First-principles data

GGA-PBEsol run on Cu2 Sn1 Zr1 (P6₃/mmc), neutral Hᵢ center, vs. pure elements, 32 atoms/cell finished: defect formation enthalpy ΔHf = 0.57 eV
GGA-PBEsol run on Hf1 N5 Ti2 Zr2 (I4mm), neutral Ti(Zr) center (site 2 of 2), vs. pure elements, 50 atoms/cell finished: defect formation enthalpy ΔHf = 0.03 eV
GGA-PBEsol run on HfS₂ (hafnium disulfide) (Fd3̄m), neutral V(Hf) center, 24-site supercell, μ_S at the S-rich limit (remark: doubtful: the cell, or its vacuum, may be too small for this result) finished: defect formation enthalpy ΔHf = 2.65 eV
DFT-LDA run on SnSTe (I41md), neutral S vacancy, 24-atom cell, from the pure elements (remark: doubtful: it includes the strain energy of another functional's geometry) finished: defect formation enthalpy ΔHf = 1.01 eV
r2SCAN+D3(BJ)-ATM run on Na₂TiF₆ (sodium hexafluorotitanate) (P3̄1m), neutral Naᵢ center, vs. pure elements, 27 atoms/cell finished: defect formation enthalpy ΔHf = -1.21 eV
r2SCAN meta-GGA run on K1 Rh1 Te2 (R3̄m), neutral Te(Rh) center, vs. pure elements, 28 atoms/cell finished: defect formation enthalpy ΔHf = 2.34 eV
HSE06 hybrid DFT run on CdS (cadmium sulfide) (R3m), neutral V(S) center (site 4 of 4), 32-site supercell, μ_Cd at the Cd-rich limit finished: defect formation enthalpy ΔHf = 1.50 eV
DFT-LDA run on Al5 Ni2 Rh1 Ru2 (P4mm), neutral V(Ru) center (8-fold site), vs. pure elements, 40 atoms/cell (remark: doubtful: it includes the strain energy of another functional's geometry) finished: defect formation enthalpy ΔHf = 1.43 eV
r2SCAN+rVV10 run on Pb1 Rb2 S4 Th1 (P2/m), neutral V(Th) center, vs. pure elements, 32 atoms/cell finished: defect formation enthalpy ΔHf = 10.39 eV
GGA-PBEsol run on Na2AgAsS4 (I-4), neutral As interstitial, 32-atom cell, from the pure elements finished: defect formation enthalpy ΔHf = 1.09 eV
r2SCAN meta-GGA run on Al3 Ga1 In3 N7 (R3m), neutral V(Al) center (site 2 of 3), vs. pure elements, 42 atoms/cell finished: defect formation enthalpy ΔHf = 8.22 eV
r2SCAN meta-GGA run on As8 Au1 Pt3 (R3̄), neutral V(As) center (next to 1 As, 1 Au and 2 Pt), vs. pure elements, 24 atoms/cell finished: defect formation enthalpy ΔHf = 1.88 eV
HSE06 hybrid DFT run on H1 Se2 Y1, neutral V(Y) center in a sheet, vs. pure elements, 32 atoms/cell finished: defect formation enthalpy ΔHf = 8.36 eV
GGA-PBEsol run on MoO₃ (molybdenum trioxide) (P1), neutral V(O) center (site 3 of 12), 32-site supercell, μ_Mo at the Mo-rich limit finished: defect formation enthalpy ΔHf = 0.83 eV
MACE-MPA-0 (machine-learned potential) run on Al6P4AsSb (Pm), neutral As interstitial, 48-atom cell, from the pure elements finished: defect formation enthalpy ΔHf = 2.79 eV
GGA-PBEsol run on Al5 W1 (P1̄), neutral V(W) center, 36-site supercell, μ_W at the W-rich limit finished: defect formation enthalpy ΔHf = 2.49 eV
r2SCAN meta-GGA run on Br2 H12 Sr7 (P6̄), neutral V(Br) center (23-fold site), vs. pure elements, 63 atoms/cell (remark: doubtful: a label or description may not fit the structure that was computed) finished: defect formation enthalpy ΔHf = 4.38 eV
r2SCAN meta-GGA run on Ga4PAs3 (P-4m2), neutral P-on-As antisite (site 2 of 2), 32-atom cell, from the pure elements finished: defect formation enthalpy ΔHf = -0.10 eV
GGA-PBEsol run on Ag1 Cu3 P4 Sr2 (P4̄m2), neutral V(P) center (site 2 of 3), vs. pure elements, 30 atoms/cell (remark: doubtful: it relaxed to a cell whose proportions differ from the given one's by over 8%) finished: defect formation enthalpy ΔHf = 0.49 eV
r2SCAN meta-GGA run on Ca1 I1 N1 Sr1 (R3m), neutral Sr(Ca) center, vs. pure elements, 28 atoms/cell finished: defect formation enthalpy ΔHf = 0.16 eV
rMS-RPBEl run on Ir1 Li2 Mg1 O4 (P2/m), neutral V(Mg) center, vs. pure elements, 32 atoms/cell (remark: doubtful: it includes the strain energy of another functional's geometry) finished: defect formation enthalpy ΔHf = 4.67 eV
SevenNet-0 (machine-learned potential) run on Fe1 Ta4 Zn1 (P4/mcc), neutral Fe(Zn) center, vs. pure elements, 24 atoms/cell finished: defect formation enthalpy ΔHf = -0.44 eV
PET-OMat-S (machine-learned potential) run on TaNi3 (Pm-3n), neutral Ni vacancy, 32-atom cell, Ni-rich finished: defect formation enthalpy ΔHf = 1.41 eV
GGA-PBEsol run on Cd4 S7 Te1 Zn4 (Pm), neutral V(Cd) center (site 4 of 4), vs. pure elements, 32 atoms/cell finished: defect formation enthalpy ΔHf = 3.16 eV
GGA-PBEsol run on Hf2 Se3 (P2₁/m), neutral V(Hf) center (site 1 of 2), 30-site supercell, μ_Se at the Se-rich limit (remark: doubtful: it relaxed to a cell whose proportions differ from the given one's by over 8%) finished: defect formation enthalpy ΔHf = -1.17 eV
GGA-PBEsol run on Sc2 Y1 Zn1 (P4mm), neutral V(Sc) center (4-fold site), vs. pure elements, 32 atoms/cell finished: defect formation enthalpy ΔHf = 1.82 eV
WC run on Hf1 Ti1 Zn2 (Fm3̄m), neutral V(Hf) center, vs. pure elements, 32 atoms/cell (remark: doubtful: it includes the strain energy of another functional's geometry) finished: defect formation enthalpy ΔHf = 2.13 eV
r2SCAN meta-GGA run on Ag1 In3 Sb2 Te2 (P4̄m2), neutral V(Sb) center, vs. pure elements, 32 atoms/cell finished: defect formation enthalpy ΔHf = 2.63 eV
DFT-LDA run on Zn4SSe3 (P-43m), neutral Zn vacancy, 32-atom cell, from the pure elements (remark: doubtful: it includes the strain energy of another functional's geometry) finished: defect formation enthalpy ΔHf = 3.40 eV
r2SCAN+D4 run on Ag2 Ca1 (Imma), neutral Ag(Ca) center, 24-site supercell, μ_Ag at the Ag-rich limit finished: defect formation enthalpy ΔHf = 0.91 eV
HSE06 hybrid DFT run on As1 Ca2 Cu2 Sb1 (P6̄m2), neutral Asᵢ center, vs. pure elements, 24 atoms/cell (remark: doubtful: it includes the strain energy of another functional's geometry) finished: defect formation enthalpy ΔHf = 1.92 eV
HSE06 hybrid DFT run on Al1 Sb2 Y6 (P6̄2m), neutral Al(Sb) center, vs. pure elements, 27 atoms/cell (remark: doubtful: it includes the strain energy of another functional's geometry) finished: defect formation enthalpy ΔHf = 2.04 eV